Computed values

PBEsol predicts that Ta₂Mo₃ [No. 69] has a bulk modulus of 250 GPa. PBEsol gives AgZnAsO₄ [No. 82] a bulk modulus of 46 GPa. LDA gives HgCd₂S₂Se [No. 160] a bulk modulus of 61 GPa. r²SCAN predicts that Ti₃Au [No. 123] has a bulk modulus of 133 GPa. PBEsol gives TaPt₈ [No. 139] a bulk modulus of 287 GPa. PET-MAD-S 1.6 (machine-learned potential) predicts that NaLiCd2I6 [Cm] has a bulk modulus of 14 GPa. vdW-DF-cx predicts that CsKH₂I₄ [No. 97] has a bulk modulus of 11 GPa. PET-OMat-S (machine-learned potential) gives CaNiCu [No. 74] a bulk modulus of 80 GPa. PBEsol predicts that Ag₃NbS₃Se [No. 160] has a bulk modulus of 29 GPa. PBEsol gives ScTiB₄ [No. 191] (superlattice with a 1 + 1 repeat) a bulk modulus of 230 GPa. PBEsol gives LaPd₅P [No. 123] a bulk modulus of 150 GPa. MACE-MPA-0 (machine-learned potential) gives VGa₂F₄ [No. 139] a bulk modulus of 47 GPa. PBEsol predicts that LiHg₂GaTe₄ [No. 121] has a bulk modulus of 34 GPa. HSE06 predicts that InAl₂AsBi₂ [No. 156] has a bulk modulus of 48 GPa. SevenNet-0 (machine-learned potential) gives CuAl₃As₂Se₂ [No. 115] a bulk modulus of 67 GPa. PET-OMat-S (machine-learned potential) predicts that Ag₂HgSnS₂Se₂ [No. 42] has a bulk modulus of 45 GPa. LDA predicts that InSb₂O₄Br [No. 123] has a bulk modulus of 91 GPa. HSE06 predicts that LaTi₃ [No. 187] has a bulk modulus of 75 GPa. MACE-MPA-0+D3(BJ) (machine-learned potential) predicts that BaSrSe₂O₈ [No. 148] has a bulk modulus of 46 GPa. PBEsol predicts that Cd₄Mg₂Se₅Te [No. 8] has a bulk modulus of 48 GPa. PET-OMat-S (machine-learned potential) predicts that Hf₃Zr [No. 65] has a bulk modulus of 88 GPa. MACE-MPA-0 (machine-learned potential) predicts that RbK₄CuO₂Te [No. 123] has a bulk modulus of 21 GPa. HSE06 predicts that Ir₄Cu [No. 87] has a bulk modulus of 339 GPa. MACE-MPA-0 (machine-learned potential) gives Cd₂ZnSeSTe [No. 5] a bulk modulus of 44 GPa.